DFT results

1. Be3Br2I4 (#33): HSE06+D3 E_f -0.75 eV per atom
2. Ba2Ir3O9 (#197): DFT-r2SCAN E_f -1.59 eV per atom